Simulation summary

CdHg4S5 in I-4 | PET-OMAD-S (machine-learned potential) | bulk modulus 59 GPa
Ni4Zn3 in I4/mmm | PET-OMat-S (machine-learned potential) | bulk modulus 138 GPa
Y2Pt4PbGa in P312 | SevenNet-l3i5 (machine-learned potential) | bulk modulus 110 GPa
TaTi4W5 in P4/mmm | PET-MAD-S 1.6 (machine-learned potential) | bulk modulus 198 GPa
NbV3Rh12 in Im-3m | PET-MAD-S 1.6 (machine-learned potential) | bulk modulus 238 GPa
Zr4ZnCdC2 in P-6m2 | PET-MAD-S 1.6 (machine-learned potential) | bulk modulus 106 GPa
LiAl2NbO6 in R3 | DFT (PBEsol) | bulk modulus 167 GPa
Sc3ZrIn2C2 in P-3m1 | PET-OMAD-S (machine-learned potential) | bulk modulus 85 GPa
Ta7Mo in P4/mmm | SevenNet-0 (machine-learned potential) | bulk modulus 205 GPa
Sr2Pb4I11Br in Pm | r2SCAN+rVV10 | bulk modulus 13 GPa
Se2Te in C2 | HSE06+D3 (remark: doubtful: it relaxed to a cell whose proportions differ from the given one's by over 8%) | bulk modulus 13 GPa
RhCo7 in Fm-3m | PET-OMat-S (machine-learned potential) | bulk modulus 164 GPa
AuCuHgSnTe4 in I-4 | SevenNet-0 (machine-learned potential) | bulk modulus 41 GPa
Sc2Cu2GeSiSb2 in P-4m2 | DFT (PBEsol) | bulk modulus 92 GPa
Ni2In3Bi in Fmm2 | r2SCAN meta-GGA | bulk modulus 88 GPa
TaZnGa2 in P4/mmm | MACE-MPA-0 (machine-learned potential) | bulk modulus 147 GPa